Simulation summary

Within r²SCAN, Sr4TaP (P-3m1) is found to have a magnetization M of 0.04 μB/atom. Ca2O5Rh (Pna2_1) was studied in r²SCAN (remark: the magnetic order is undecided), where its maximum local magnetic moment equals 1.15 Bohr magnetons, its μ_0M_s equals 0.36 T and its FM stabilisation energy against the most favourable competing order equals 1 meV per magnetic atom.